* Br-covered Ru(0001) at a coverage of 7.9 Br atoms/nm², starting from the clean surface, reaction Br(g) → Br(surface), 0.76 nm² cell: r²SCAN+rVV10 (remark: this method missed its lab check) average reaction energy from zero to this coverage -3.42 eV
* interstitial Rh in amorphous Ru₇₂B₂₈, relaxed from the largest voids, mean over sites: r²SCAN (remark: this method missed its lab check; a learned potential made the glass; other atoms move most in some hops; single hops understate the barrier to diffusion) migration barrier of the lowest-energy single hop, relative to its starting site 1.51 eV
* InGaZnO₄ quenched into the amorphous state at 270 K ps⁻¹, In atom (bonded to 6 O; to 5 O without the defect; 2.63 Å from the defect) at interstitial H (charge +1; as a hydroxyl; nearest metals Zn at 2.4 Å, Zn at 2.5 Å, Zn at 2.6 Å, Ga at 2.6 Å and In at 2.6 Å): LAK on r²SCAN geometries (remark: such values missed their lab check, which had only other elements; a learned potential made the glass) ¹¹⁵In C_Q -120 MHz
* HN(CH₃)₂ adsorbed on the Al/Ni-terminated NiAl(110) surface: detailed balance with unit sticking on optB88-vdW//rev-vdW-DF2 (remark: the same calculation in rev-vdW-DF2 missed its lab check on binding energies) log10 of the rate constant for desorption in s⁻¹ at 200 °C 5.5, log10 of the rate constant for desorption in s⁻¹ at 300 °C 7.5, log10 of the rate constant for desorption in s⁻¹ at 400 °C 8.8